gaseous Hf(MeCp)(NMe2)2, name: bis(dimethylamido)(methylcyclopentadienyl)hafnium
functional: ωB97X-D3(BJ)
angle N-Hf-N: 113 degrees